Simulation summary

We ran DFT (r2SCAN) on CaF2-type NiSi2 ((110) in-plane biaxial strain of -2.25%, no out-of-plane cell relaxation) (remark: without LO-TO splitting) and found that its highest-frequency Γ mode without LO–TO splitting is 375 cm⁻¹.

When trigonal WTaN2 [P3m1, trigonal] is calculated with vdW-DF-cx, the density of states within about 0.2 eV of the Fermi energy is 0.790 states/eV per atom and the mean carrier speed at the Fermi energy is 2.671 10⁵ m/s.

We ran DFT-PBEsol on tetragonal AlSi5Mo2Ru4 [I4/mmm, tetragonal] and found that its compression modulus is 251 GPa.

We ran hybrid DFT (HSE06) on monoclinic HgZn3S4 [Cm, monoclinic] (2 GPa) and found that its frequency of the lowest Γ-point optical mode (negative values denote imaginary frequencies) is 34.32 cm⁻¹.

We ran DFT (r2SCAN) on LuS2 [C2/m] and found that its frequency of the lowest Γ-point optical mode (negative values denote imaginary frequencies) is 68.46 cm⁻¹, its ε_∞ (isotropic average) is 6.476 and its mean long-wavelength refractive index is 2.545.

When scheelite-type HfGeO4 (+2.4% (001) biaxial strain) is calculated with AM05, the calculated direct gap E_g,dir is 3.600 eV.

We ran DFT-PBEsol on trigonal Zn4SSe3 [P3m1, trigonal] (4.5 GPa) and found that its volume is 20.3 Å³/atom.

We ran MEAM (force field) on cubic TiAl3 (+0.5% [110] uniaxial strain) and found that its volume is 16.4 Å³/atom.

When tetragonal MgCdSi2As4 [I-4, tetragonal] (-2.4% [110] uniaxial strain) is calculated with DFT (r2SCAN), the frequency of the lowest Γ-point optical mode (negative values denote imaginary frequencies) is 63.66 cm⁻¹, the ε_∞ (isotropic average) is 9.918 and the mean long-wavelength refractive index is 3.149.

We ran hybrid DFT (HSE06) on hexagonal ScSeH [P-6m2, hexagonal] and found that its frequency of the lowest Γ-point optical mode (negative values denote imaginary frequencies) is 233.6 cm⁻¹.

We ran DFT-PBEsol on rhombohedral ScN [R3m, rhombohedral] and found that its calculated direct gap E_g,dir is 2.612 eV. Experimentally, ScN (rock-salt, Fm-3m) has a smallest direct gap of 2.1 eV.

When c-Zr3N4 [I-43d, cubic] is calculated with DFT (r2SCAN), the calculated direct gap E_g,dir is 1.007 eV. When it is measured, the band gap is 1.6 eV (cubic (c-Zr3N4)).

We ran mTASK on CaY2O4 [Cmcm] and found that its calculated energy band gap is 5.08 eV.

When trigonal GeInSbSe [P3m1, trigonal] is calculated with rev-vdW-DF2, the calculated energy band gap is 0.00 eV.

When tetragonal Na2MnSnS4 [I-4, tetragonal] (same cell size and shape as Na2MnSnSe4) is calculated with DFT (LDA), the highest spin moment of any atom is 4.010 μB.

We ran hybrid DFT (HSE06) on Sc2Ga3AlN6 [Cmmm] and found that its length of lattice vector a is 4.324 Å, its unit-cell parameter b is 12.78 Å, its lattice constant c is 4.311 Å, its ρ is 5.718 g/cm^3 and its avg. NN distance r_NN is 2.087 Å.